Simulation summary

MgSiZn [F-43m]; DFT (r2SCAN); electronic density of states near the Fermi level (within about 0.2 eV) 0.137 states/eV per atom; polarization-averaged intraband plasma energy 3.236 eV; ⟨ρλ⟩ (orientational average) 35.26 10⁻¹⁶ Ω m²
Cr2MnTa [F-43m]; BEEF-vdW; bulk modulus B_0 238 GPa
Cu5Ge [R32]; SOGGA; calculated band gap 0.00 eV
MgSe2Zn [P3m1], 3 GPa; DFT (PBEsol); mean atomic volume 23.1 Å³ per atom
AuLiO2 [C2/m]; DFT (PBEsol) (remark: doubtful); harmonic average of the effective mass of holes over crystal directions 1.661 m₀
Sr2PdSe [R-3m]; DFT (PBEsol); bulk modulus B_0 42 GPa
GaMoNi2 [P4/mmm]; MACE-MPA-0 (machine-learned potential) (remark: without LO-TO splitting); maximum zone-center phonon frequency (no LO-TO splitting) 229 cm⁻¹
AlMnW [I4mm], in the unit cell of CrMnAl; HISS; calculated band gap 0.00 eV